Calculated properties

DFT (r2SCAN) predicts that decohesion between adjacent (111) planes in Al [Fm-3m, #225] (cleaved between atomic layers spaced 2.30 Å apart) (remark: not checked against measurements) has an ideal work of separation to form two surfaces relaxed with (1×1) periodicity of 1.884 J/m2, an unrelaxed cleavage energy (total for both faces) of 1.888 J/m2, a σ_max of the rigid traction–separation curve of 13.7 GPa, a critical opening δ_c at peak cohesive stress of 0.49 Å and a rigid decohesion energy per bond crossing the cleavage plane of 0.27 eV.